DFT results

Sc8 Se1 Si3 Te4 (R3̄m), molybdenum-on-scandium substitution (next to 3 Si and 3 Te), 1 in 16 / PET-OMat-S (machine-learned potential) / substitution energy E_sub: 2.60 eV
Pt3 S8 V1 (P3̄m1) / r2SCAN+rVV10 / density of states within about 0.4 eV of the Fermi energy: 0.261 states/eV per atom / spin polarization around the Fermi energy: 68.75 % / largest atomic spin magnetic moment: 1.369 Bohr magnetons
beta-Co₂P₂O₇, (110) face, 15.0 Å film / HSE12 (remark: doubtful: it includes the strain energy of another functional's geometry) / surface energy: 0.39 J/m^2
Pd12 W1 (Im3̄), (001) face, 7.3 Å film / BLYP / density of states within about 0.2 eV of the Fermi energy: 1.064 states/eV per atom
B2 Ba2 Ca1 S6 (C2/m), (100) face, 9.9 Å film / MS-PBEl / calculated minimum direct band gap: 2.606 eV
ordered BiSbS₁.₅Te₁.₅, neutral tellurium vacancy (6-fold site) in a sheet, 20-atom cell / DFT (r2SCAN) / ionisation energy: 4.75 eV
Pt3 Te8 (R3̄) / r2SCAN+D3(BJ) / density of states within about 0.4 eV of the Fermi energy: 0.460 states/eV per atom
Fe1 Ir3 (P4/mmm), bismuth-on-iridium substitution (site 2 of 2), 1 in 24 / DFT (LDA) / density of states within about 0.4 eV of the Fermi energy: 1.161 states/eV per atom / spin polarization around the Fermi energy: 0.99 % / largest atomic spin magnetic moment: 1.916 Bohr magnetons
Cs2 Hf1 Li2 Se4 (C222), strontium-on-cesium substitution, 1 in 8 / r2SCAN+D3(BJ) / net spin magnetic moment per cell: 1 Bohr magnetons / largest atomic spin magnetic moment: 0.150 Bohr magnetons
H6 Ir1 Li1 Rb2 (P3̄m1), (112̄0) face, 5.9 Å film / TASK / ionisation energy: 3.65 eV
RuRhPt6 (P4/mmm), neutral Ru vacancy, 32-atom cell / DFT-PBEsol / density of states within about 0.4 eV of the Fermi energy: 1.492 states/eV per atom
Co1 Ni1 Ru2 (P6̄m2), (112̄0) face, 5.2 Å film / DFT (r2SCAN) (remark: doubtful) / work function: 4.39 eV